Computed values

Compound & Theory & Energy change on segregation from the bulk [eV] & Electron barrier height shift [eV] \\
\hline
B for Si in plane 3 (site 4, with 4 Si as neighbours) at a contact of amorphous Ti0.50Si0.50 on Si, sample 14 & HSE06+SOC & -0.8 & 0.352 \\